Computed values

Sn at the Σ9 (114)[1-10] symmetric tilt grain boundary in fcc Ir, one solute atom per 1.25 nm²
functional: PBEsol
remark: only its sign in r2SCAN was checked against measurements; the parted cell's thin grains changed as it relaxed
effect of solute on work of separation, per solute atom, Rice-Wang (positive = cohesion-enhancing, negative = embrittling), without solute rearrangement to other surface sites: -1.42 eV

(111) face of bare platinum, ordered monolayer of the alkyne C8H6 (R-C≡CH → RCC* + ½ H2, R = phenyl), coverage 5 molecules nm⁻², 2 per surface cell
functional: rev-vdW-DF2
remark: includes a rearrangement of the surface
mean count of surface attachment bonds: 4.5 per molecule
mean d(C_mol–Pt_surf): 2.07 Å

wurtzite AlN in P63mc, Ca–Mg complex (CaAl–MgAl), charge -1, spin 1/2, about Cs symmetry, nucleus: Al with 4 N at 1.89 Å, 4.15 Å from the atom with the most spin, mean of 2 alike
functional: r2SCAN on HSE06 geometries
remark: the isotropic part lacks core polarization
²⁷Al isotropic hyperfine coupling constant: 0.54 MHz
axial part b of the aluminum-27 hyperfine interaction (A∥ = A_iso + 2b): 0.24 MHz

InAl3As4 in P-43m, interstitial O, an ordered alloy
functional: r2SCAN
net atomic charge of O from Bader analysis, defect charge state 0: -1.46 e
net atomic charge of O from Bader analysis, defect charge state -2: -1.76 e